DFT results

1. rhombohedral KTlCa2Br6 [R3, No. 146]: DFT-HSE06 formation enthalpy -1.95 eV atom⁻¹
2. orthorhombic ordered InP0.6Sb0.4 [Imm2, No. 44], (001) in-plane biaxial strain of +3%: GAM volume 31.7 Å³/atom
3. half-Heusler ErNiSb [F-43m], +1% biaxial strain in the (110) plane: DFT-r2SCAN total magnetic moment per atom 1.00 μB/atom
4. C5H4Cl2OS2 [C2/c]: HSE06+D3(BJ) computed energy gap 4.13 eV
5. monoclinic C6H8Bi8S8 [C2/m, No. 12], at p = 3 GPa: HSE06+D3(BJ) computed energy gap 0.00 eV
6. TaMo2 [Fd-3m]: DFT-HSE06 formation enthalpy 0.03 eV atom⁻¹
7. trigonal BaCa2CuSi2O8 [P-3m1, No. 164]: PBEsol+SOC DOS within ~0.4 eV of E_F 0.182 states/eV per atom, highest spin magnetic moment among all atomic sites 0.685 μB, max. abs. orbital moment on a single atom 0.090 μB
8. monoclinic GaN4 [C2/m, No. 12]: DFT-PBEsol volume 9.4 Å³/atom
9. orthorhombic CaNiSi2 [Cmcm, No. 63]: PET-OMat-S (machine-learned potential) (remark: without LO-TO splitting) highest Γ-point phonon frequency 416 cm^-1
10. 1T-NbSe2 [P-3m1, No. 164], uniaxially strained by -1.2% along [11-20]: r2SCAN+D3(BJ) DOS within ~0.2 eV of E_F 0.572 states/eV per atom, avg. Fermi velocity v_F 4.749 10⁵ m/s, E_strain 1.146 meV atom⁻¹, uniaxial tensile stress (negative in compression) -1.487 GPa
11. LaYO2Te [I4mm]: SevenNet-0 (machine-learned potential) compression modulus 65 GPa
12. HfVBr6 [P-31m], spins up-up-down: GW (G0W0 from r2SCAN) computed energy gap 2.13 eV